Simulation summary

With r²SCAN, we obtain for an ordered alloy formed by replacing 1 out of every 8 In atoms with Ge in InP in F4̄3m (neutral In7GeP8 cell of symmetry F-43m, in tension along [111], other stresses relaxed) a stored elastic energy at 1% elongation of 0.7 meV atom⁻¹, a stored elastic energy at 2.5% elongation of 4.2 meV atom⁻¹, a stored elastic energy at 5% elongation of 16.8 meV atom⁻¹, a stored elastic energy at 7.5% elongation of 37.7 meV atom⁻¹, a stored elastic energy at 10% elongation of 66.2 meV atom⁻¹ and a stored elastic energy at 12.5% elongation of 101.3 meV atom⁻¹. Calculations on Al₃Sc in Pm3̄m (L12 structure, in biaxial tension in (110), equal strains in the plane, free along its normal) with r²SCAN yield a strain energy at 0.8% biaxial strain of 1.5 meV atom⁻¹, a strain energy at 2% biaxial strain of 9.4 meV atom⁻¹, a strain energy at 4% biaxial strain of 35.0 meV atom⁻¹, a strain energy at 6% biaxial strain of 74.3 meV atom⁻¹, a strain energy at 8% biaxial strain of 124.9 meV atom⁻¹ and a strain energy at 10% biaxial strain of 183.8 meV atom⁻¹.